Calculated properties

ordered Si0.5Ge0.5 (space group P3m1, trigonal) (at 2 GPa) was studied in PBEsol, where its volume change equals -2.285 %.

Within PBEsol, ordered Cd0.5Zn0.5S (space group P-4m2, tetragonal) (at 3 GPa) is found to have a volume change of -3.880 %.

Within r2SCAN, Hf2TiMoN4 (space group P4mm, tetragonal) (at 3 GPa) is found to have a volume change of -1.062 %.

ordered Hf0.5Zr0.5O2 (space group P4/mmm, tetragonal) (at 2 GPa) was studied in PBE, where its volume change equals -0.803 %.

Sc2LaAlO6 (space group R3) (at 9 GPa) was studied in PBE, where its volume change equals -5.125 %.

Within PBE, alpha-Ga2O3 (space group R-3c) (at 1.5 GPa) is found to have a volume change of -0.739 %.

WMoSeTe3 (space group P3m1, trigonal) (at 3 GPa) was studied in rev-vdW-DF2, where its volume change equals -5.799 %.

Within PBE, TiNb (space group R-3m) (at 5 GPa) is found to have a volume change of -3.391 %.

Within PBEsol, Hf4WSi5 (space group R-3m, rhombohedral) (at 9 GPa) is found to have a volume change of -5.581 %.

Within r2SCAN, SrAl2Si2 (space group P-3m1, trigonal) (at 2 GPa) is found to have a volume change of -2.913 %.

NbMoN2 (space group P-3m1) (at 15 GPa) was studied in LDA, where its volume change equals -3.718 %.

Within LDA, rutile GeO2 (space group P42/mnm, tetragonal) (at 8 GPa) is found to have a volume change of -2.956 %.

Within PBE, In2GaAsSb2 (space group P3m1, trigonal) (at 4.5 GPa) is found to have a volume change of -8.283 %.

Zn2Al2O5 (space group P63/mmc) (at 4 GPa) was studied in PBEsol, where its volume change equals -2.039 %.

Within PBEsol, Ba2PbZr3O9 (space group P4/mmm, tetragonal) (at 5 GPa) is found to have a volume change of -2.806 %.

CaCdHg6S8 (space group P-42m, tetragonal) (at 8 GPa) was studied in PBE, where its volume change equals -11.51 %.